Simulation summary

When NiSi (Pnma) is measured, the formation enthalpy is -85.3 kJ/mol (298 K). NiSi (Pmmn) was studied in DFT (LDA) (remark: doubtful: it includes the strain energy of another functional's geometry), where its formation energy equals -0.54 eV per atom.